With PBE0-D3(BJ)//ωB97X-D3(BJ), we obtain for the gas-phase ion-pair formation e⁻ + Fe(CO)4(CNMe) → Fe(CO)4⁺ + CNMe⁻ (as loosely held pieces) + e⁻ (CNMe: methyl isocyanide) (remark: not checked against measurements; the double hybrid and the other functionals disagree; a ground state's spin is unsure) a thermochemical threshold energy at 0 K of 9.41 eV.
Calculations on the gas-phase dissociative electron attachment e⁻ + Hguan → CH3CHNHC(N(CH3)2)NCH(CH3)2⁻ + CH3 (parent molecule: N,N'-diisopropyl-N'',N''-dimethylguanidine) with ωB97M-V//ωB97X-D3(BJ) (remark: not checked against measurements) yield a thermochemical threshold energy at 0 K of 3.28 eV.
With PBE0-D3(BJ)//ωB97X-D3(BJ), we obtain for the gas-phase dissociative ionization e⁻ + RhBr → Rh⁺ + Br + 2 e⁻ (remark: not checked against measurements; includes a large, rough spin-orbit shift; an atom's spin-orbit lowering may be too small) a thermochemical threshold energy at 0 K of 10.62 eV.
Calculations on the Br-loss channel forming SiCl⁻ in DEA to gaseous SiClBr with r2SCAN-D4//ωB97X-D3(BJ) (remark: not checked against measurements) yield a thermochemical threshold energy at 0 K of 2.41 eV.
With B2GP-PLYP-D3(BJ)//ωB97X-D3(BJ), we obtain for the gas-phase dissociative electron attachment e⁻ + CH3CF2 → CH2=CF2 + H⁻ (parent molecule: 1,1-difluoroethyl radical) (remark: not checked against measurements) a thermochemical threshold energy at 0 K of 1.18 eV.
Calculations on the gas-phase reaction e + MoOF → MoF + O⁺ + 2e with B2GP-PLYP-D3(BJ)//ωB97X-D3(BJ) (remark: not checked against measurements) yield a thermochemical threshold energy at 0 K of 20.32 eV.
Calculations on the gas-phase dissociative ionization e⁻ + GaMe(CF3) → Ga(CF3)⁺ + CH3 + 2 e⁻ with r2SCAN-D4//ωB97X-D3(BJ) (remark: not checked against measurements) yield a thermochemical threshold energy at 0 K of 9.73 eV.
With B2GP-PLYP-D3(BJ)//ωB97X-D3(BJ), we obtain for F⁻ formation from gaseous CH₂=CF by electron-induced ion-pair dissociation, leaving CH₂C⁺ (parent molecule: 1-fluorovinyl radical) (remark: not checked against measurements) a thermochemical threshold energy at 0 K of 11.80 eV.
Calculations on the O-loss channel forming VH⁻ in DEA to gaseous V(O)H with ωB97M-V//ωB97X-D3(BJ) (remark: not checked against measurements; unsure, as CCSD(T) disagrees) yield a thermochemical threshold energy at 0 K of 5.60 eV.
Calculations on the gas-phase dissociative ionization e⁻ + ZnCl(StBu) → ZnCl + StBu⁺ (rearranged) + 2 e⁻ with r2SCAN-D4//ωB97X-D3(BJ) (remark: not checked against measurements) yield a thermochemical threshold energy at 0 K of 9.57 eV.
Calculations on the gas-phase dissociative electron attachment e⁻ + WCp2 → WCp⁻ + Cp with ωB97M-V//ωB97X-D3(BJ) (remark: not checked against measurements; a ground state's spin is unsure) yield a thermochemical threshold energy at 0 K of 5.25 eV.
Calculations on the gas-phase dissociative electron attachment e⁻ + SnMe(vinyl) → Sn(vinyl) + CH3⁻ with B2GP-PLYP-D3(BJ)//ωB97X-D3(BJ) (remark: not checked against measurements) yield a thermochemical threshold energy at 0 K of 2.38 eV.